DFT results

β-Si3N4(0001) with 6.0 NH2 and 6.0 NH per nm², reaction N-H* + SiH3(NMe2) → N-SiH3* + HNMe2 (first ligand exchange), 1.50 nm² cell by r²SCAN+rVV10 -> calculated thin-slab band gap including surface states before the reaction 3.70 eV, calculated thin-slab band gap including surface states at the transition state 3.80 eV, calculated E_LUMO − E_HOMO of the thin slab after the step (surface states counted, any volatile product removed) 3.89 eV
silicon (100) surface in the 2×1 reconstruction with one iodine atom at each end of every dimer, etch step (*Si)2(*SiI)SiI + I2(g) → (*Si)(*SiI)SiI2 + *SiI (I2 breaking the Si-Si back bond), cell area 1.18 nm² by r²SCAN+rVV10 (remark: includes the strain of a crowded layer; its k-points omit Γ, so the gap may be too wide) -> calculated band gap of the thin slab before the reaction step, including surface states 1.40 eV
(101) surface of α-cristobalite SiO2 with a single-silanol density of 4.9 nm⁻², etch step (*O)3Ti(OH) + HF(g) → (*O)3TiF + H2O(g) (HF replacing OH; Ti in place of the reacting Si atom), cell area 1.63 nm² by HSE06-D3(BJ)//r²SCAN+rVV10 (remark: the saddle covers only a later part of the step) -> calculated band gap of the thin slab at the transition state, including surface states 6.11 eV